According to rev-vdW-DF2, HfTeSe in P3m1, #156 has an electronic DOS in a window of about ±0.2 eV centered on the Fermi energy of 0.202 states/eV per atom and a mean Fermi velocity ⟨vF⟩ of 3.861 10⁵ m/s.

According to GFN1-xTB (tight binding), InP in P6₃/mmc, #194 has an elastic Debye temperature θD of 322.2 K. When InP (cubic, F-43m) is measured, the Debye temperature is 420 K (300 K).